Calculated properties

At the LAK on r²SCAN geometries level, an O atom (bonded to 1 In, 1 Ga and 2 Zn at 1.82 to 2.38 Å) in amorphous InGaZnO4 (cooled at 3 K/ps) (defect-free, quenched sample 3) (remark: such values missed their lab check; a learned potential made the glass) shows a ¹⁷O quadrupolar coupling constant C_Q of -3.24 MHz.

At the CCSD(T)//ωB97X-D3(BJ) level, the gas-phase dissociation SeHEt → SeH + C2H5 (remark: not checked against measurements) shows a BDE(0 K) of 2.62 eV.

At the vdW-DF2 level, SnMe(NMe2)3 adsorbed on bare Cu(111) (molecular adsorbate, areal density 0.67 nm⁻²) (remark: at best metastable, as a reacted form is lower in r2SCAN+rVV10) shows a length of the shortest adsorbate-to-surface Sn-Cu bond of 2.63 Å.

According to r²SCAN+rVV10, a full inhibitor layer of chlorotrimethylsilane (bound by SiMe3Cl + H* → SiC3H9* + HCl) on a-Si3N4 with 4.3 NH2/nm² and 4.3 NH/nm² (1.16 nm² supercell, coverage of 2.6 molecules/nm²) (remark: one patch of a glass that a learned potential made; the full layer is unfavourable at 200 °C and 100 Pa; the slab has a lower form; this layer may not form) has an average silicon–nitrogen distance for the bonds that attach the adsorbate to the surface of 1.74 Å, a mean net Bader charge of the largest adsorbed fragment per molecule of 0.79 e and an inhibitor-induced change in the dipole moment of the cell, relative to the uninhibited surface, positive if its positive end points away from the surface of -0.25 e Å.